DFT results

| formula | case | theory | remark | result |
|---|---|---|---|---|
| one palladium atom replacing a host atom in the outermost atomic plane of the stepped (10$\bar{1}$5) face of ruthenium | - | r2SCAN+rVV10 on rescaled rev-vdW-DF2 geometries | the same calculation in rev-vdW-DF2 missed its lab check on pure metals | ΔE$_{sub}$ (Pd from Pd(s), Ru to Ru(s)) -0.61 eV; ΔE$_{seg}$ (this site minus the equivalent site at 3.9 Å depth) -1.13 eV |
| ScSi(010) slab with one Pd atom substituted at the Si site 0.4 Å below its Sc-terminated surface | axis convention c < a < b | RPBE on rescaled rev-vdW-DF2 geometries | the same calculation in rev-vdW-DF2 missed its lab check on pure metals | ΔE$_{sub}$ (Pd from Pd(s), Si to Si(s)) 0.18 eV |
| Rh in place of one Si atom in the top plane of the Mo/Si-terminated tetragonal MoSi2(110) surface | - | RPBE on rescaled rev-vdW-DF2 geometries | the same calculation in rev-vdW-DF2 missed its lab check on pure metals | ΔE$_{sub}$ (Rh from Rh(s), Si to Si(s)) -0.44 eV; ΔE$_{seg}$ (this site minus the equivalent site at 4.5 Å depth) -2.86 eV |
| In at an Ru site in a-Ru$_{46}$W$_{28}$N$_{26}$ | sample mean, one value per site | PBEsol on r2SCAN geometries | not checked against measurements; a learned potential made the glass; the glass settled further at some sites; only 2 sites gave a value | substitution energy with bulk In and bulk Ru as reference states 0.45 eV |
| single Mn dopant replacing a host atom 2.5 Å under the Mo(111) surface | - | RPBE on rescaled rev-vdW-DF2 geometries | the same calculation in rev-vdW-DF2 missed its lab check on pure metals; its moment differs between functionals, so its structure may too | substitutional formation energy referenced to a free Mn atom and solid Mo -2.80 eV; ΔE$_{seg}$ (this site minus the equivalent site at 5.2 Å depth) -0.15 eV |
| NiAl(100) slab with one Ag atom substituted at the Ni site 4.3 Å below its Al-terminated surface | - | RPBE on rescaled rev-vdW-DF2 geometries | the same calculation in rev-vdW-DF2 missed its lab check on pure metals; the clean slab may be magnetic; run without spin, though it may be magnetic | formation energy of substitutional Ag on the Ni site, referenced to solid Ag and ferromagnetic solid Ni 1.71 eV |
| Ru in place of one Si atom in the top plane of the Si/Ti-terminated C54-TiSi2(131) surface | axes a < b < c | RPBE on rescaled rev-vdW-DF2 geometries | the same calculation in rev-vdW-DF2 missed its lab check on pure metals | ΔE$_{sub}$ (Ru from Ru(s), Si to Si(s)) 0.88 eV; ΔE$_{seg}$ (this site minus the equivalent site at 4.6 Å depth) -0.43 eV |
| one bromine atom incorporated on the silicon sublattice of TiSi at 5.0 Å below the Si/Ti-terminated (210) face | b < c < a setting | RPBE on rescaled rev-vdW-DF2 geometries | the same calculation in rev-vdW-DF2 missed its lab check on pure metals | substitution energy of Br for Si (Br referenced to gas-phase HBr minus ½ H$_{2}$, Si to solid Si) 3.62 eV |
| I substituted for one Ta atom 3.3 Å beneath the N-terminated (10$\bar{1}$1) surface of ε-TaN | - | r2SCAN+rVV10 on rescaled rev-vdW-DF2 geometries | the same calculation in rev-vdW-DF2 missed its lab check on pure metals | substitution energy of I for Ta (I referenced to gas-phase HI minus ½ H$_{2}$, Ta to solid Ta) 8.04 eV |
| Ir in place of one Si atom in the top plane of the Si-terminated tetragonal WSi2(112) surface | Ir relaxes off the site | RPBE on rescaled rev-vdW-DF2 geometries | the same calculation in rev-vdW-DF2 missed its lab check on pure metals; metastable, as the impurity lies over 1 eV lower away from the site | ΔE$_{sub}$ (Ir from Ir(s), Si to Si(s)) 0.86 eV; ΔE$_{seg}$ (this site minus the equivalent site at 4.4 Å depth) -1.36 eV |
| Nb in place of one Rh atom 0.2 Å below the Al/Rh-terminated RhAl(110) surface | - | rev-vdW-DF2 | this method missed its lab check on pure metals | ΔE$_{sub}$ (Nb from Nb(s), Rh to Rh(s)) 2.48 eV; ΔE$_{seg}$ (this site minus the equivalent site at 4.3 Å depth) -0.75 eV |
| Zn at an Ta site in a-Ru$_{50}$Ta$_{50}$ | sample mean, one value per site | RPBE on r2SCAN geometries | not checked against measurements; a learned potential made the glass; only 2 sites gave a value | substitution energy with bulk Zn and bulk Ta as reference states 0.60 eV |